Relaxed structures from a DFT study of a Ga vacancy near the interface of Si3N4 on the polar faces of Al0.25Ga0.75N

They can include metastable forms and reference structures, such as a clean host or a free molecule. Learned potentials proposed many of the starting structures, and made any amorphous part.

A periodic cell (Al20Ga54H21N146Si50, net moment 1 μB), relaxed in HSE06:
291
Lattice="11.4786 0 0 -0.4415 11.4701 0 -0.3003 -0.2072 23.7841" pbc="T T T"
H 7.295 10.334 0.019
N 10.2 1.208 0.473
N 0.036 6.639 0.522
N 9.177 4.413 0.674
N 6.997 1.985 0.798
N 3.833 2.721 0.828
N 0.753 3.528 0.831
N 6.096 5.032 0.753
N 2.125 8.916 0.831
N 10.562 9.689 0.825
N 4.308 11.082 0.769
N 1.635 0.424 0.941
N 8.306 7.378 0.916
N 5.247 8.055 0.899
N 3.098 5.814 1.01
N 7.473 10.43 1.006
Ga 8.748 2.505 1.249
Ga 10.139 7.865 1.332
Al 9.253 10.979 1.322
Ga 6.54 0.282 1.426
Ga 3.36 0.895 1.427
Al 0.408 1.686 1.361
Ga 5.693 3.198 1.389
Ga 10.955 4.875 1.398
Ga 7.84 5.578 1.441
Al 4.78 6.28 1.433
Ga 1.775 7.071 1.352
Al 0.837 10.2 1.418
Ga 2.57 4.089 1.458
Ga 6.99 8.64 1.54
Ga 3.901 9.335 1.492
N 9.228 10.946 3.236
N 0.366 1.764 3.267
N 8.798 2.523 3.255
N 5.667 3.329 3.347
N 10.972 4.855 3.302
N 4.853 6.343 3.346
N 1.716 7.136 3.339
N 10.099 7.849 3.291
N 0.858 10.086 3.325
N 6.526 0.213 3.374
N 3.491 0.958 3.372
N 2.58 4.062 3.41
N 7.833 5.551 3.364
N 6.951 8.623 3.448
N 3.896 9.324 3.418
Al 3.048 5.853 3.808
Ga 1.682 0.457 3.915
Ga 10.112 1.253 3.949
Ga 7.005 2.022 3.925
Ga 10.544 9.654 3.928
Ga 3.894 2.77 3.952
Ga 0.816 3.527 4.037
Ga 9.219 4.293 3.958
Al 6.096 5.061 3.962
Ga -0.037 6.609 3.986
Ga 8.33 7.347 3.973
Al 5.221 8.085 4.006
Al 2.131 8.862 3.99
Ga 7.457 10.444 3.969
Ga 4.342 11.149 4.032
N 3.064 6.109 5.723
N 1.685 0.454 5.892
N 10.093 1.208 5.897
N 7.005 1.956 5.902
N 4.083 2.566 5.862
N 0.684 3.52 5.911
N 9.234 4.314 5.908
N 6.108 5.045 5.855
N -0.046 6.564 5.939
N 8.327 7.365 5.912
N 5.2 8.133 5.889
N 2.151 8.864 5.896
N 10.526 9.647 5.882
N 7.417 10.455 5.922
N 4.37 11.111 5.986
Al 6.547 0.213 6.53
Ga 0.399 1.78 6.546
Ga 8.789 2.501 6.506
Al 11.006 4.781 6.518
Ga 7.879 5.564 6.498
Ga 4.812 6.323 6.523
Al 1.669 7.123 6.498
Ga 10.102 7.872 6.531
Ga 6.979 8.651 6.504
Al 3.889 9.352 6.519
Ga 0.811 10.154 6.546
Ga 9.206 10.917 6.542
Ga 3.425 0.908 6.583
Ga 5.726 3.276 6.556
N 6.533 0.211 8.438
N 10.977 4.792 8.428
N 7.816 5.552 8.437
N 1.714 7.093 8.38
N 3.917 9.316 8.413
N 3.421 0.98 8.534
N 0.411 1.686 8.534
N 8.76 2.497 8.455
N 5.641 3.278 8.501
N 4.825 6.31 8.473
N 10.1 7.905 8.476
N 6.941 8.622 8.45
N 0.839 10.186 8.523
N 9.205 10.905 8.498
N 2.615 3.993 8.742
Ga 9.19 4.308 9.028
Ga -0.052 6.594 9.031
Ga 8.309 7.356 9.019
Al 5.223 8.087 9.031
Ga 10.086 1.225 9.106
Ga 6.995 1.987 9.096
Al 3.94 2.703 9.124
Ga 0.79 3.496 9.123
Al 6.105 5.029 9.065
Ga 3.023 5.852 9.088
Ga 2.146 8.859 9.111
Ga 7.425 10.403 9.087
Ga 4.315 11.114 9.069
Al 1.706 0.448 9.175
Ga 10.552 9.687 9.192
N 8.338 7.375 10.928
N 5.208 8.076 10.918
N 3.911 2.746 11.019
N 9.188 4.309 10.955
N 6.123 4.994 10.954
N 2.962 5.842 11.041
N -0.023 6.637 10.954
N 4.264 11.035 11.01
N 1.683 0.443 11.097
N 10.063 1.287 11.053
N 7.038 1.973 11.067
N 0.807 3.488 11.14
N 2.173 8.8 11.078
N 7.426 10.404 11.052
N 10.552 9.748 11.213
Ga 10.961 4.86 11.531
Ga 6.463 0.161 11.598
Al 8.787 2.573 11.58
Ga 5.675 3.222 11.644
Ga 7.859 5.615 11.587
Ga 4.78 6.266 11.566
Ga 10.092 7.895 11.606
Ga 6.979 8.589 11.568
Al 3.922 9.254 11.604
Ga 3.47 0.948 11.718
Al 0.346 1.698 11.652
Al 1.661 7.069 11.681
Ga 2.597 4.048 11.779
Ga 9.127 11.022 11.757
Ga 0.935 10.11 11.87
H 0.226 1.491 13.231
H 3.697 1.107 13.297
N 6.095 0.025 13.431
N 8.941 2.942 13.387
N 10.791 5.196 13.457
N 8.072 5.763 13.501
N 5.005 6.099 13.46
N 9.982 7.808 13.498
N 6.972 8.271 13.454
N 1.383 7.153 13.551
N 4.05 8.682 13.556
N 5.572 3.136 13.74
N 2.947 4.274 13.657
N 9.019 0.001 13.811
N 1.568 9.828 13.816
H -0.023 4.531 13.878
Si 9.149 4.561 13.934
H 4.256 9.615 13.946
H 6.54 3.392 13.958
Si 8.387 7.405 14.011
Si 5.482 7.61 14.046
Si -0.224 6.837 14.117
Si 4.545 4.648 14.219
H 0.449 2.646 14.308
Si 2.375 8.343 14.317
H 9.317 10.98 14.363
Si 5.613 1.352 14.464
Si 6.955 11.193 14.493
Si 8.843 1.723 14.571
N 0.553 3.388 15.008
Si 2.172 3.905 15.125
Si 0.896 10.604 15.112
N 7.265 1.388 15.157
N 1.528 0.805 15.381
N 10.673 10.653 15.533
N 9.202 4.314 15.6
N 3.368 2.745 15.708
N 8.457 7.853 15.716
N 4.66 0.477 15.774
N 10.102 1.838 15.768
N 5.683 7.656 15.756
N 6.584 10.18 15.79
N 4.695 4.838 15.949
N -0.393 6.789 15.868
Si 10.617 3.459 16.027
N 2.803 8.048 16.007
Si -0.095 0.809 16.138
Si 3.024 1.185 16.145
H 9.04 5.104 16.208
N 1.94 5.255 16.251
Si 7.029 8.59 16.293
Si 9.8 7.583 16.75
Si 4.367 7.933 16.748
N 1.28 10.023 16.749
Si 4.528 3.349 16.844
Si 5.266 10.869 16.78
H 6.412 2.064 16.929
Si 0.486 5.752 17.006
Si 3.432 5.399 17.056
Si -0.369 10.201 17.152
Si 2.505 9.164 17.448
N 4.237 9.58 17.377
N 11.066 4.216 17.468
N 5.684 2.366 17.581
H 6.809 6.054 17.695
N 2.587 1.362 17.789
N 10.294 8.917 17.789
N -0.146 0.316 17.861
N 9.399 6.433 17.944
N 6.839 0.126 18.033
N 4.047 6.707 17.952
N 7.076 8.774 18.007
N 3.49 4.011 18.061
H 2.028 0.627 18.192
N 0.601 6.75 18.438
H 8.745 2.147 18.524
Si 7.929 5.996 18.651
Si 7.364 10.366 18.731
Si 2.671 2.735 18.797
Si 10.061 3.895 18.906
Si 5.899 1.286 19.01
N 9.651 2.213 18.977
N 8.355 4.433 19.198
Si 10.567 6.518 19.228
N 2.107 8.849 19.184
Si 10.363 0.688 19.278
N 8.973 10.677 19.353
Si 10.104 9.302 19.488
Si 6.498 8.129 19.569
Si 4.27 6.283 19.671
N 4.977 -0.06 19.81
N 1.299 3.035 19.825
Si 1.6 7.269 19.785
N 10.932 4.983 19.931
N 3.816 2.298 19.977
N 5.422 4.91 20.025
N 2.561 5.866 20.126
N 7.494 6.864 20.099
N 4.891 7.93 20.119
N 6.395 2.489 20.224
N 9.893 7.779 20.169
N 6.637 9.758 20.17
Si 7.105 4.057 20.292
N 2.137 0.324 20.358
N -0.028 9.894 20.436
Si 1.716 10.068 20.423
Si 1.125 4.663 20.468
Si 4.893 3.372 20.61
Si 3.77 0.736 20.654
Si 4.782 9.746 20.652
Si 1.127 1.604 20.906
N 10.988 0.938 20.999
H -0.386 10.706 20.953
Si 8.688 7.376 21.318
H 0.148 8.226 21.345
N 0.692 7.366 21.394
N 3.139 9.895 21.517
Si 7.261 10.094 21.768
N 8.375 0.277 22.022
N 7.348 4.325 22.029
N 0.773 4.834 22.181
N 9.541 6.03 22.206
N 8.196 8.743 22.174
H 7.571 0.824 22.345
N 4.067 0.946 22.33
N 4.507 3.649 22.265
N 5.53 10.153 22.253
Si 9.812 1.257 22.381
N 1.668 2.304 22.391
N 10.109 3.037 22.379
H 5.464 6.142 22.386
Si -0.174 6.242 22.488
Si 8.958 4.406 22.687
Si 5.767 4.752 22.785
Si 4.052 10.834 22.804
Si 3.42 2.417 22.892
Si 0.367 3.353 22.893
H 1.897 8.71 23.595
H 10.212 9.465 23.588
H 7.952 7.333 23.691
H 4.981 7.916 23.665

A periodic cell (Al20Ga54H21N146Si50, charge -1, net moment 2 μB), relaxed in HSE06:
291
Lattice="11.4786 0 0 -0.4415 11.4701 0 -0.3003 -0.2072 23.7841" pbc="T T T"
H 7.297 10.32 0.022
N 10.2 1.203 0.471
N 0.04 6.635 0.524
N 9.175 4.411 0.674
N 6.996 1.98 0.796
N 3.834 2.718 0.831
N 0.754 3.525 0.83
N 6.095 5.028 0.758
N 2.126 8.905 0.84
N 10.564 9.684 0.829
N 4.307 11.077 0.771
N 1.637 0.416 0.934
N 3.104 5.81 0.913
N 8.308 7.375 0.919
N 5.245 8.047 0.909
N 7.473 10.423 1.008
Ga 8.745 2.503 1.258
Ga 10.144 7.859 1.343
Al 9.255 10.972 1.329
Ga 6.541 0.278 1.433
Ga 3.358 0.894 1.436
Al 0.413 1.682 1.364
Ga 5.692 3.194 1.399
Ga 10.957 4.872 1.404
Ga 7.837 5.576 1.45
Ga 1.795 7.049 1.374
Al 0.842 10.192 1.427
Ga 2.58 4.112 1.467
Al 4.758 6.27 1.451
Ga 3.9 9.327 1.504
Ga 6.987 8.631 1.552
N 9.227 10.942 3.239
N 0.366 1.754 3.263
N 8.797 2.521 3.258
N 10.968 4.853 3.301
N 1.726 7.115 3.345
N 10.101 7.846 3.296
N 0.863 10.078 3.33
N 6.526 0.21 3.378
N 3.49 0.957 3.377
N 5.667 3.326 3.35
N 2.578 4.068 3.4
N 7.832 5.55 3.368
N 4.838 6.33 3.351
N 3.896 9.321 3.426
N 6.948 8.617 3.454
Ga 1.682 0.451 3.923
Ga 7.001 2.021 3.935
Ga 10.548 9.65 3.934
Ga 10.113 1.25 3.952
Ga 3.885 2.78 3.959
Ga 0.822 3.525 4.04
Ga 9.22 4.295 3.966
Al 6.088 5.064 3.972
Al 3.043 5.841 3.986
Ga -0.025 6.604 3.995
Ga 8.332 7.345 3.982
Al 5.212 8.07 4.027
Al 2.135 8.843 4.009
Ga 7.454 10.437 3.976
Ga 4.339 11.145 4.039
N 3.048 6.014 5.8
N 1.681 0.456 5.897
N 10.082 1.201 5.899
N 7.003 1.961 5.909
N 4.083 2.567 5.863
N 0.641 3.495 5.9
N 9.229 4.322 5.914
N 6.111 5.056 5.86
N -0.035 6.566 5.943
N 8.337 7.371 5.919
N 5.223 8.151 5.902
N 2.144 8.881 5.908
N 10.526 9.65 5.886
N 7.419 10.46 5.927
N 4.369 11.117 5.992
Al 6.546 0.217 6.53
Ga 0.388 1.773 6.541
Ga 8.789 2.508 6.503
Ga 5.718 3.294 6.549
Al 11.013 4.785 6.51
Ga 7.869 5.572 6.497
Ga 4.736 6.317 6.498
Al 1.744 7.072 6.474
Ga 10.121 7.866 6.528
Ga 6.979 8.652 6.504
Al 3.891 9.344 6.514
Ga 0.819 10.148 6.545
Ga 9.204 10.913 6.541
Ga 3.422 0.912 6.581
N 6.536 0.216 8.441
N 10.981 4.797 8.427
N 7.821 5.558 8.442
N 1.717 7.105 8.384
N 3.921 9.323 8.416
N 3.423 0.985 8.537
N 0.411 1.688 8.537
N 8.763 2.502 8.457
N 5.643 3.284 8.501
N 4.835 6.319 8.48
N 10.104 7.91 8.479
N 6.95 8.629 8.457
N 0.84 10.195 8.53
N 9.207 10.909 8.502
N 2.618 3.996 8.747
Ga 9.194 4.315 9.021
Ga -0.039 6.602 9.019
Ga 8.314 7.361 9.014
Al 5.228 8.087 9.021
Ga 10.088 1.229 9.102
Ga 6.996 1.995 9.088
Al 3.942 2.71 9.117
Ga 0.794 3.502 9.107
Al 6.104 5.041 9.054
Ga 3.03 5.857 9.057
Ga 2.147 8.86 9.1
Ga 7.427 10.406 9.083
Ga 4.315 11.117 9.062
Al 1.708 0.453 9.173
Ga 10.556 9.69 9.185
N 8.341 7.38 10.929
N 5.212 8.084 10.917
N 3.914 2.75 11.018
N 9.191 4.312 10.954
N 6.127 4.999 10.952
N 2.964 5.847 11.034
N -0.022 6.642 10.952
N 4.266 11.041 11.009
N 1.688 0.451 11.103
N 10.066 1.292 11.054
N 7.041 1.977 11.066
N 0.809 3.493 11.136
N 2.175 8.807 11.079
N 7.429 10.409 11.053
N 10.555 9.753 11.214
Ga 10.965 4.866 11.519
Ga 6.466 0.164 11.591
Al 0.349 1.707 11.647
Al 8.789 2.577 11.575
Ga 5.679 3.229 11.633
Ga 7.861 5.619 11.579
Ga 4.78 6.271 11.551
Ga 10.096 7.898 11.6
Ga 6.981 8.593 11.562
Al 3.924 9.259 11.595
Ga 3.478 0.955 11.712
Al 1.665 7.072 11.669
Ga 9.131 11.024 11.746
Ga 2.599 4.058 11.764
Ga 0.938 10.114 11.861
H 0.227 1.504 13.228
H 3.731 1.121 13.299
N 6.094 0.021 13.427
N 8.94 2.944 13.384
N 10.791 5.199 13.453
N 8.073 5.766 13.498
N 5.004 6.102 13.454
N 1.384 7.155 13.548
N 9.983 7.811 13.496
N 6.972 8.274 13.453
N 4.05 8.684 13.555
N 5.57 3.139 13.737
N 2.945 4.276 13.652
N 9.015 0.006 13.813
N 1.57 9.831 13.819
H -0.021 4.534 13.87
Si 9.15 4.564 13.927
H 4.257 9.618 13.942
H 6.538 3.393 13.958
Si 8.388 7.407 14.005
Si 5.482 7.611 14.039
Si -0.223 6.839 14.111
Si 4.543 4.651 14.211
H 0.447 2.648 14.301
Si 2.376 8.345 14.312
Si 5.601 1.351 14.449
H 9.313 10.983 14.361
Si 6.951 11.196 14.49
Si 8.837 1.725 14.566
N 0.552 3.387 15.006
Si 2.171 3.907 15.118
Si 0.896 10.604 15.112
N 7.257 1.392 15.151
N 1.525 0.805 15.381
N 10.672 10.654 15.533
N 9.202 4.316 15.595
N 3.364 2.745 15.705
N 8.456 7.855 15.714
N 4.656 0.475 15.771
N 10.098 1.839 15.767
N 5.681 7.657 15.752
N 6.582 10.183 15.789
N 4.692 4.839 15.944
N -0.394 6.79 15.865
Si 10.615 3.46 16.021
N 2.801 8.048 16.006
Si -0.099 0.811 16.135
Si 3.022 1.185 16.143
H 9.042 5.108 16.202
N 1.938 5.255 16.249
Si 7.027 8.592 16.289
Si 9.799 7.584 16.747
Si 4.366 7.933 16.744
Si 4.526 3.349 16.838
N 1.279 10.024 16.751
Si 5.264 10.871 16.777
H 6.405 2.059 16.922
Si 0.484 5.753 17.003
Si 3.431 5.399 17.053
Si -0.37 10.203 17.152
Si 2.504 9.162 17.446
N 4.236 9.58 17.375
N 11.063 4.216 17.463
N 5.681 2.365 17.576
H 6.809 6.056 17.692
N 2.586 1.362 17.787
N 10.292 8.918 17.787
N -0.148 0.318 17.86
N 9.399 6.434 17.942
N 4.046 6.707 17.949
N 6.835 0.128 18.032
N 7.074 8.775 18.004
N 3.488 4.011 18.056
H 2.028 0.627 18.191
N 0.599 6.751 18.435
H 8.738 2.147 18.533
Si 7.928 5.998 18.649
Si 7.36 10.368 18.73
Si 2.672 2.735 18.796
Si 10.058 3.895 18.902
Si 5.893 1.289 19.009
N 9.649 2.214 18.975
N 8.352 4.434 19.195
Si 10.566 6.518 19.227
N 2.105 8.848 19.183
Si 10.362 0.69 19.28
N 8.971 10.679 19.35
Si 10.101 9.302 19.486
Si 6.497 8.131 19.569
Si 4.269 6.283 19.67
N 4.975 -0.06 19.807
N 1.301 3.035 19.823
Si 1.598 7.268 19.786
N 10.93 4.982 19.925
N 3.821 2.295 19.969
N 5.419 4.91 20.019
N 2.559 5.865 20.121
N 7.494 6.865 20.097
N 4.89 7.93 20.116
N 6.397 2.49 20.219
N 9.891 7.779 20.166
N 6.635 9.759 20.168
Si 7.104 4.06 20.294
N 2.136 0.324 20.356
N -0.03 9.896 20.43
Si 1.716 10.068 20.422
Si 1.121 4.661 20.469
Si 4.893 3.372 20.611
Si 3.769 0.735 20.655
Si 4.78 9.748 20.652
Si 1.126 1.604 20.908
H -0.387 10.707 20.95
N 10.987 0.937 20.997
Si 8.689 7.374 21.32
H 0.145 8.222 21.344
N 0.69 7.363 21.391
N 3.138 9.896 21.514
Si 7.258 10.096 21.769
N 8.373 0.278 22.02
N 7.346 4.326 22.028
N 0.766 4.83 22.176
N 9.541 6.029 22.204
N 8.195 8.745 22.166
N 5.527 10.154 22.249
N 4.066 0.944 22.329
N 4.507 3.645 22.263
H 7.572 0.821 22.359
Si 9.81 1.256 22.39
N 1.669 2.303 22.389
N 10.107 3.035 22.377
H 5.463 6.135 22.384
Si -0.171 6.24 22.499
Si 8.956 4.405 22.691
Si 5.762 4.75 22.795
Si 4.05 10.833 22.81
Si 3.42 2.416 22.9
Si 0.368 3.352 22.898
H 1.899 8.691 23.606
H 10.218 9.461 23.592
H 7.954 7.328 23.695
H 4.973 7.898 23.675

A periodic cell (Al20Ga54H21N146Si50, charge -2, net moment 1 μB), relaxed in HSE06:
291
Lattice="11.4786 0 0 -0.4415 11.4701 0 -0.3003 -0.2072 23.7841" pbc="T T T"
H 7.298 10.323 0.025
N 10.198 1.201 0.469
N 0.036 6.639 0.518
N 9.169 4.411 0.671
N 6.994 1.979 0.792
N 3.832 2.718 0.83
N 0.75 3.525 0.828
N 6.094 5.027 0.756
N 2.125 8.909 0.839
N 10.562 9.686 0.833
N 4.307 11.077 0.773
N 1.638 0.414 0.921
N 3.102 5.813 0.904
N 8.306 7.377 0.921
N 5.244 8.05 0.906
N 7.472 10.424 1.011
Ga 8.741 2.504 1.268
Al 9.253 10.972 1.339
Ga 6.54 0.279 1.442
Ga 3.355 0.895 1.442
Al 0.413 1.677 1.362
Ga 5.691 3.193 1.405
Ga 10.952 4.874 1.401
Al 4.757 6.273 1.448
Ga 1.792 7.053 1.37
Ga 10.142 7.862 1.351
Al 0.842 10.195 1.433
Ga 2.58 4.116 1.466
Ga 7.834 5.578 1.456
Ga 3.898 9.329 1.513
Ga 6.983 8.631 1.559
N 9.224 10.944 3.244
N 0.364 1.747 3.253
N 8.794 2.523 3.261
N 10.96 4.861 3.291
N 4.841 6.332 3.341
N 1.718 7.122 3.331
N 10.098 7.85 3.299
N 0.862 10.082 3.332
N 6.523 0.213 3.383
N 3.488 0.96 3.377
N 5.665 3.327 3.35
N 2.574 4.073 3.393
N 7.828 5.551 3.37
N 3.894 9.323 3.43
N 6.944 8.619 3.458
Ga 1.681 0.455 3.939
Ga 10.548 9.653 3.945
Ga 10.115 1.254 3.964
Ga 6.998 2.025 3.951
Ga 3.879 2.787 3.967
Ga 0.81 3.526 4.029
Ga 9.22 4.298 3.978
Al 6.083 5.066 3.979
Al 3.041 5.853 3.977
Ga -0.026 6.606 3.998
Ga 8.329 7.347 3.992
Al 5.207 8.068 4.039
Al 2.133 8.843 4.02
Ga 7.452 10.439 3.988
Ga 4.335 11.149 4.053
N 3.052 6.059 5.768
N 1.684 0.465 5.904
N 10.081 1.2 5.904
N 7.002 1.964 5.917
N 4.091 2.562 5.863
N 0.596 3.491 5.863
N 9.217 4.328 5.918
N 6.104 5.056 5.863
N -0.036 6.569 5.941
N 8.336 7.374 5.924
N 5.225 8.154 5.908
N 2.14 8.892 5.915
N 10.528 9.653 5.893
N 7.418 10.462 5.934
N 4.368 11.121 6
Al 6.545 0.22 6.542
Ga 8.791 2.511 6.512
Al 11.013 4.785 6.516
Ga 7.861 5.574 6.508
Ga 4.722 6.312 6.513
Al 1.747 7.073 6.485
Ga 10.123 7.867 6.536
Ga 6.976 8.653 6.515
Al 3.89 9.345 6.525
Ga 3.421 0.926 6.608
Ga 0.394 1.788 6.554
Ga 5.71 3.297 6.573
Ga 0.822 10.158 6.56
Ga 9.206 10.917 6.551
N 10.989 4.794 8.429
N 1.726 7.099 8.389
N 3.926 9.325 8.425
N 6.54 0.215 8.451
N 0.419 1.689 8.543
N 8.766 2.501 8.464
N 5.65 3.282 8.517
N 7.826 5.557 8.45
N 4.837 6.317 8.485
N 10.108 7.91 8.485
N 6.952 8.628 8.465
N 0.848 10.197 8.544
N 9.212 10.912 8.509
N 3.43 0.986 8.556
N 2.64 3.979 8.666
Ga 9.211 4.314 9.024
Ga 3.014 5.76 9.041
Ga -0.026 6.593 9.019
Ga 8.319 7.359 9.019
Al 5.224 8.077 9.025
Ga 10.104 1.24 9.105
Ga 6.994 2 9.097
Al 3.889 2.771 9.121
Ga 0.895 3.522 9.077
Al 6.101 5.04 9.059
Ga 2.153 8.844 9.104
Ga 7.432 10.406 9.086
Ga 4.313 11.124 9.069
Al 1.717 0.463 9.184
Ga 10.563 9.69 9.187
N 8.347 7.381 10.935
N 5.22 8.084 10.924
N 9.195 4.312 10.96
N 6.132 5 10.958
N -0.017 6.642 10.957
N 4.274 11.036 11.02
N 1.708 0.459 11.132
N 10.075 1.29 11.06
N 7.054 1.971 11.077
N 3.94 2.734 11.051
N 2.97 5.862 11.052
N 2.178 8.81 11.087
N 7.439 10.404 11.055
N 0.806 3.488 11.161
N 10.563 9.753 11.22
Ga 10.978 4.856 11.513
Ga 6.478 0.158 11.591
Al 8.798 2.576 11.576
Ga 5.691 3.228 11.639
Ga 7.864 5.617 11.577
Ga 4.774 6.268 11.55
Ga 10.104 7.896 11.601
Ga 6.985 8.591 11.565
Al 3.929 9.254 11.596
Ga 3.508 0.964 11.709
Al 0.354 1.718 11.66
Ga 2.605 4.059 11.726
Al 1.675 7.068 11.671
Ga 9.139 11.026 11.743
Ga 0.947 10.118 11.859
H 0.209 1.479 13.24
H 3.874 1.144 13.342
N 6.091 -0.022 13.421
N 8.943 2.944 13.389
N 10.791 5.203 13.457
N 8.076 5.767 13.501
N 5.01 6.096 13.46
N 9.984 7.815 13.502
N 6.973 8.273 13.46
N 2.944 4.268 13.65
N 1.382 7.159 13.556
N 4.051 8.677 13.562
N 5.571 3.141 13.74
N 9.007 0.007 13.82
N 1.577 9.834 13.828
H -0.018 4.538 13.864
Si 9.153 4.565 13.924
H 4.265 9.613 13.94
H 6.535 3.381 13.986
Si 8.389 7.406 14.004
Si 5.483 7.604 14.04
Si -0.223 6.839 14.111
Si 4.541 4.643 14.203
H 0.436 2.645 14.295
Si 2.378 8.345 14.313
Si 5.537 1.323 14.399
H 9.305 10.985 14.363
Si 6.942 11.197 14.493
Si 8.815 1.724 14.567
N 0.548 3.377 15.009
N 7.225 1.388 15.13
Si 2.169 3.9 15.108
Si 0.894 10.6 15.117
N 1.516 0.802 15.387
N 10.669 10.646 15.539
N 9.2 4.318 15.595
N 3.357 2.734 15.708
N 8.456 7.854 15.718
N 4.638 0.453 15.772
N 10.081 1.835 15.774
N 5.68 7.652 15.757
N 6.58 10.18 15.796
N 4.689 4.83 15.944
N -0.395 6.789 15.869
Si 10.609 3.455 16.017
N 2.799 8.046 16.012
Si -0.111 0.808 16.131
Si 3.014 1.175 16.148
H 9.052 5.116 16.197
N 1.935 5.247 16.251
Si 7.025 8.59 16.288
Si 9.799 7.582 16.747
Si 4.364 7.927 16.747
Si 4.521 3.34 16.832
N 1.279 10.024 16.76
Si 5.256 10.865 16.774
H 6.384 2.035 16.901
Si 3.43 5.39 17.049
Si 0.482 5.748 17.001
Si -0.371 10.202 17.157
Si 2.504 9.158 17.448
N 4.237 9.571 17.386
N 11.058 4.211 17.463
N 5.674 2.351 17.569
H 6.806 6.053 17.693
N 2.579 1.355 17.793
N 10.293 8.916 17.792
N -0.155 0.316 17.863
N 9.396 6.433 17.944
N 4.043 6.698 17.95
N 6.834 0.122 18.033
N 7.074 8.77 18.007
N 3.488 4.004 18.057
H 2.012 0.625 18.192
N 0.597 6.745 18.437
H 8.75 2.14 18.495
Si 7.925 5.995 18.649
Si 7.357 10.362 18.73
Si 2.667 2.731 18.796
Si 10.055 3.892 18.9
Si 5.893 1.283 19.003
N 9.642 2.21 18.976
N 8.348 4.431 19.194
Si 10.563 6.515 19.227
N 2.102 8.843 19.186
Si 10.357 0.687 19.281
N 8.967 10.675 19.354
Si 10.099 9.299 19.489
Si 6.494 8.127 19.569
Si 4.266 6.277 19.668
N 4.971 -0.062 19.808
N 1.293 3.031 19.821
Si 1.595 7.263 19.786
N 10.925 4.978 19.925
N 3.809 2.295 19.977
N 5.417 4.905 20.018
N 2.556 5.86 20.123
N 7.49 6.862 20.098
N 4.887 7.925 20.118
N 6.389 2.487 20.214
N 9.888 7.776 20.168
N 6.631 9.756 20.17
Si 7.1 4.055 20.292
N 2.132 0.319 20.36
N -0.033 9.892 20.436
Si 1.714 10.063 20.425
Si 1.116 4.657 20.468
Si 4.888 3.369 20.61
Si 3.765 0.734 20.657
Si 4.776 9.746 20.653
Si 1.122 1.601 20.908
N 10.983 0.935 20.998
H -0.389 10.706 20.951
Si 8.686 7.371 21.32
H 0.144 8.219 21.342
N 0.687 7.358 21.389
N 3.136 9.892 21.517
Si 7.254 10.093 21.77
N 8.368 0.275 22.022
N 7.344 4.319 22.025
N 0.761 4.828 22.174
N 9.536 6.025 22.201
N 8.192 8.742 22.165
N 5.524 10.151 22.25
N 4.064 0.942 22.33
N 4.506 3.643 22.262
H 7.57 0.813 22.379
Si 9.806 1.254 22.394
N 1.667 2.304 22.387
N 10.104 3.032 22.376
H 5.47 6.132 22.38
Si -0.176 6.239 22.499
Si 8.952 4.401 22.691
Si 5.763 4.746 22.796
Si 4.049 10.831 22.815
Si 3.419 2.414 22.901
Si 0.365 3.35 22.899
H 1.901 8.702 23.605
H 10.219 9.464 23.596
H 7.952 7.329 23.697
H 4.971 7.908 23.673
